Crystal; Symmetry; System; Method; Remark; Result
Y0.375Gd0.625TaO4; C2/c; random substitutional alloy; r2SCAN meta-GGA; -; net spin magnetic moment per atom 0.00 Bohr magnetons per atom
Y0.125Gd0.875VO4; I41/amd; random substitutional alloy; r2SCAN meta-GGA; -; net spin magnetic moment per atom 0.00 Bohr magnetons per atom
Sc0.125Gd0.875AlO3; Pnma; random substitutional alloy; r2SCAN meta-GGA; -; net spin magnetic moment per atom 0.00 Bohr magnetons per atom
Sn0.875Mn0.125S; Pnma; random alloy; r2SCAN+rVV10; The cell didn't keep the structure that is given, since its atoms moved up to 1.0 Å from their sites and its layers have bonded to each other (one Mn-S contact between them has closed from 3.42 to 2.52 Å), so its values are those of a distorted form; "net spin magnetic moment per atom 0.00 Bohr magnetons per atom; relative excess volume V^E/V_Vegard 2.1 %"